First-principles data

Compound & Symmetry & Functional & Result \\
\hline
LaMg4Zn2 & P42/mnm & r²SCAN & ratio of the second-largest to the largest principal plasma energy 0.88; solar-weighted absorptance of a planar surface 29 %; daylight transmittance at a film thickness of 10 nm 25 %; localised surface plasmon Q factor (−ε1/ε2) for 633 nm light 0.97; R at 633 nm 75 %; reflectivity difference ΔR between polarisations at λ = 633 nm 0 points \\
MnPtAl & P63/mmc & r²SCAN & ratio of the second-largest to the largest principal plasma energy 0.92; solar-weighted absorptance of a planar surface 37 %; daylight transmittance at a film thickness of 10 nm 30 %; localised surface plasmon Q factor (−ε1/ε2) for 633 nm light 0.25; R at 633 nm 56 %; reflectivity difference ΔR between polarisations at λ = 633 nm 8 points \\
GdFeO3-type bismuth manganite & - & r²SCAN+rVV10 & ratio of the second-largest to the largest principal plasma energy 0.95; solar-weighted absorptance of a planar surface 74 %; daylight transmittance at a film thickness of 10 nm 80 %; localised surface plasmon Q factor (−ε1/ε2) for 633 nm light 0.00; R at 633 nm 16 %; reflectivity difference ΔR between polarisations at λ = 633 nm 4 points \\
TiTaMo & C2/m & r²SCAN & ratio of the second-largest to the largest principal plasma energy 0.87; solar-weighted absorptance of a planar surface 37 %; daylight transmittance at a film thickness of 10 nm 20 %; localised surface plasmon Q factor (−ε1/ε2) for 633 nm light 0.04; R at 633 nm 57 %; reflectivity difference ΔR between polarisations at λ = 633 nm 3 points \\
TiNb3C4 & Cmmm & r²SCAN & ratio of the second-largest to the largest principal plasma energy 0.99; solar-weighted absorptance of a planar surface 43 %; daylight transmittance at a film thickness of 200 nm 0.00 %; localised surface plasmon Q factor (−ε1/ε2) for 555 nm light 0.00; R at 555 nm 36 %; reflectivity difference ΔR between polarisations at λ = 555 nm 0 points \\
La4Cu3Sb8 & I-42m & r²SCAN & ratio of the second-largest to the largest principal plasma energy 1; solar-weighted absorptance of a planar surface 47 %; daylight transmittance at a film thickness of 200 nm 0.00 %; localised surface plasmon Q factor (−ε1/ε2) for 555 nm light 0.00; R at 555 nm 42 %; reflectivity difference ΔR between polarisations at λ = 555 nm 4 points \\
Ir3Te2Se6 & R-3 & r²SCAN & ratio of the second-largest to the largest principal plasma energy 1; solar-weighted absorptance of a planar surface 59 %; daylight transmittance at a film thickness of 200 nm 0.00 %; localised surface plasmon Q factor (−ε1/ε2) for 555 nm light 0.00; R at 555 nm 41 %; reflectivity difference ΔR between polarisations at λ = 555 nm 5 points \\
LaSc2S4 & Pnma & r²SCAN & ratio of the second-largest to the largest principal plasma energy 0.33; solar-weighted absorptance of a planar surface 74 %; daylight transmittance at a film thickness of 200 nm 19 %; localised surface plasmon Q factor (−ε1/ε2) for 555 nm light 0.00; R at 555 nm 18 %; reflectivity difference ΔR between polarisations at λ = 555 nm 3 points \\
Cu3SiTe4 & I-42m & r²SCAN+rVV10 & ratio of the second-largest to the largest principal plasma energy 1; solar-weighted absorptance of a planar surface 66 %; localised surface plasmon Q factor (−ε1/ε2) for 250 nm light 0.00 \\
Nb5Co & Cmmm & r²SCAN+rVV10 & ratio of the second-largest to the largest principal plasma energy 0.85; solar-weighted absorptance of a planar surface 32 %; daylight transmittance at a film thickness of 10 nm 16 %; localised surface plasmon Q factor (−ε1/ε2) for 633 nm light 0.28; R at 633 nm 65 %; reflectivity difference ΔR between polarisations at λ = 633 nm 4 points \\
mu-Nb6Co7 & - & r²SCAN+rVV10 & ratio of the second-largest to the largest principal plasma energy 1; solar-weighted absorptance of a planar surface 33 %; daylight transmittance at a film thickness of 10 nm 14 %; localised surface plasmon Q factor (−ε1/ε2) for 633 nm light 0.13; R at 633 nm 63 %; reflectivity difference ΔR between polarisations at λ = 633 nm 1 points \\
TaTe5 & Cmcm & r²SCAN & ratio of the second-largest to the largest principal plasma energy 0.81; solar-weighted absorptance of a planar surface 47 %; daylight transmittance at a film thickness of 10 nm 31 %; localised surface plasmon Q factor (−ε1/ε2) for 633 nm light 0.00; R at 633 nm 52 %; reflectivity difference ΔR between polarisations at λ = 633 nm 30 points \\
SnAsTe3 & R3m & r²SCAN & ratio of the second-largest to the largest principal plasma energy 0.97; solar-weighted absorptance of a planar surface 33 %; daylight transmittance at a film thickness of 10 nm 9 %; localised surface plasmon Q factor (−ε1/ε2) for 633 nm light 0.06; R at 633 nm 64 %; reflectivity difference ΔR between polarisations at λ = 633 nm 1 points \\
ThPd5Ag2 & I4/mmm & r²SCAN & ratio of the second-largest to the largest principal plasma energy 0.71; solar-weighted absorptance of a planar surface 43 %; daylight transmittance at a film thickness of 10 nm 20 %; localised surface plasmon Q factor (−ε1/ε2) for 633 nm light 0.00; R at 633 nm 54 %; reflectivity difference ΔR between polarisations at λ = 633 nm 4 points \\
GeTe2 & P-3m1 & r²SCAN & ratio of the second-largest to the largest principal plasma energy 0.87; solar-weighted absorptance of a planar surface 17 %; daylight transmittance at a film thickness of 10 nm 32 %; localised surface plasmon Q factor (−ε1/ε2) for 633 nm light 3.45; R at 633 nm 89 %; reflectivity difference ΔR between polarisations at λ = 633 nm 6 points \\
Fe3Co4Si & I4/mmm & r²SCAN & ratio of the second-largest to the largest principal plasma energy 1; solar-weighted absorptance of a planar surface 41 %; daylight transmittance at a film thickness of 10 nm 21 %; localised surface plasmon Q factor (−ε1/ε2) for 633 nm light 0.10; R at 633 nm 58 %; reflectivity difference ΔR between polarisations at λ = 633 nm 1 points \\
Y3Th & P63/mmc & r²SCAN & ratio of the second-largest to the largest principal plasma energy 0.80; solar-weighted absorptance of a planar surface 37 %; daylight transmittance at a film thickness of 10 nm 21 %; localised surface plasmon Q factor (−ε1/ε2) for 555 nm light 0.32; R at 555 nm 61 %; reflectivity difference ΔR between polarisations at λ = 555 nm 1 points \\
TiGeSi & Cmcm & r²SCAN & ratio of the second-largest to the largest principal plasma energy 0.94; solar-weighted absorptance of a planar surface 47 %; daylight transmittance at a film thickness of 200 nm 0.00 %; localised surface plasmon Q factor (−ε1/ε2) for 555 nm light 0.00; R at 555 nm 51 %; reflectivity difference ΔR between polarisations at λ = 555 nm 12 points \\
Sc4SbS2 & Cmcm & r²SCAN+rVV10 & ratio of the second-largest to the largest principal plasma energy 0.84; solar-weighted absorptance of a planar surface 49 %; daylight transmittance at a film thickness of 200 nm 0.00 %; localised surface plasmon Q factor (−ε1/ε2) for 555 nm light 0.11; R at 555 nm 45 %; reflectivity difference ΔR between polarisations at λ = 555 nm 8 points \\
Mn2Fe3Pb & I41/amd & r²SCAN & ratio of the second-largest to the largest principal plasma energy 1; solar-weighted absorptance of a planar surface 39 %; daylight transmittance at a film thickness of 200 nm 0.00 %; localised surface plasmon Q factor (−ε1/ε2) for 555 nm light 0.22; R at 555 nm 53 %; reflectivity difference ΔR between polarisations at λ = 555 nm 7 points \\
Sc2Pt4GaGe & P4/mmm & r²SCAN & ratio of the second-largest to the largest principal plasma energy 0.97; solar-weighted absorptance of a planar surface 38 %; daylight transmittance at a film thickness of 10 nm 24 %; localised surface plasmon Q factor (−ε1/ε2) for 633 nm light 0.10; R at 633 nm 58 %; reflectivity difference ΔR between polarisations at λ = 633 nm 31 points \\
SrBi2 & C2/m & r²SCAN+rVV10 & ratio of the second-largest to the largest principal plasma energy 0.64; solar-weighted absorptance of a planar surface 46 %; daylight transmittance at a film thickness of 200 nm 0.00 %; localised surface plasmon Q factor (−ε1/ε2) for 555 nm light 0.25; R at 555 nm 53 %; reflectivity difference ΔR between polarisations at λ = 555 nm 41 points \\
Mn2Pd6Cu & P42/mnm & r²SCAN+rVV10 & ratio of the second-largest to the largest principal plasma energy 1; solar-weighted absorptance of a planar surface 36 %; daylight transmittance at a film thickness of 10 nm 21 %; localised surface plasmon Q factor (−ε1/ε2) for 633 nm light 0.22; R at 633 nm 60 %; reflectivity difference ΔR between polarisations at λ = 633 nm 4 points \\
Sc2PdIn8 & P4/mmm & r²SCAN & ratio of the second-largest to the largest principal plasma energy 1; solar-weighted absorptance of a planar surface 33 %; daylight transmittance at a film thickness of 10 nm 17 %; localised surface plasmon Q factor (−ε1/ε2) for 633 nm light 0.36; R at 633 nm 67 %; reflectivity difference ΔR between polarisations at λ = 633 nm 2 points \\
Ca3Pt4Al7 & C2/m & r²SCAN & ratio of the second-largest to the largest principal plasma energy 0.71; solar-weighted absorptance of a planar surface 33 %; daylight transmittance at a film thickness of 10 nm 26 %; localised surface plasmon Q factor (−ε1/ε2) for 633 nm light 0.62; R at 633 nm 66 %; reflectivity difference ΔR between polarisations at λ = 633 nm 7 points \\
LiTm2Rh3 & P-3m1 & r²SCAN & ratio of the second-largest to the largest principal plasma energy 1; solar-weighted absorptance of a planar surface 38 %; daylight transmittance at a film thickness of 200 nm 0.00 %; localised surface plasmon Q factor (−ε1/ε2) for 555 nm light 0.44; R at 555 nm 58 %; reflectivity difference ΔR between polarisations at λ = 555 nm 0 points \\
Mo3Si (trimolybdenum silicide) & P42/nbc & r²SCAN & ratio of the second-largest to the largest principal plasma energy 0.60; solar-weighted absorptance of a planar surface 37 %; daylight transmittance at a film thickness of 10 nm 15 %; localised surface plasmon Q factor (−ε1/ε2) for 633 nm light 0.10; R at 633 nm 63 %; reflectivity difference ΔR between polarisations at λ = 633 nm 1 points \\
Fe8Ir & R-3 & r²SCAN & ratio of the second-largest to the largest principal plasma energy 0.95; solar-weighted absorptance of a planar surface 39 %; daylight transmittance at a film thickness of 10 nm 23 %; localised surface plasmon Q factor (−ε1/ε2) for 633 nm light 0.16; R at 633 nm 58 %; reflectivity difference ΔR between polarisations at λ = 633 nm 0 points \\
Ta2Cr2C3 & R-3m & r²SCAN & ratio of the second-largest to the largest principal plasma energy 1; solar-weighted absorptance of a planar surface 40 %; daylight transmittance at a film thickness of 10 nm 19 %; localised surface plasmon Q factor (−ε1/ε2) for 633 nm light 0.26; R at 633 nm 68 %; reflectivity difference ΔR between polarisations at λ = 633 nm 2 points \\
Pd3Ag5 & R-3m & r²SCAN & ratio of the second-largest to the largest principal plasma energy 0.96; solar-weighted absorptance of a planar surface 33 %; daylight transmittance at a film thickness of 10 nm 30 %; localised surface plasmon Q factor (−ε1/ε2) for 633 nm light 0.46; R at 633 nm 60 %; reflectivity difference ΔR between polarisations at λ = 633 nm 2 points \\
CaMgAl & Cmcm & r²SCAN & ratio of the second-largest to the largest principal plasma energy 0.71; solar-weighted absorptance of a planar surface 30 %; daylight transmittance at a film thickness of 10 nm 32 %; localised surface plasmon Q factor (−ε1/ε2) for 633 nm light 0.89; R at 633 nm 70 %; reflectivity difference ΔR between polarisations at λ = 633 nm 15 points \\
Nb5W3 & R-3m & r²SCAN & ratio of the second-largest to the largest principal plasma energy 1; solar-weighted absorptance of a planar surface 33 %; daylight transmittance at a film thickness of 200 nm 0.00 %; localised surface plasmon Q factor (−ε1/ε2) for 555 nm light 0.03; R at 555 nm 57 %; reflectivity difference ΔR between polarisations at λ = 555 nm 3 points \\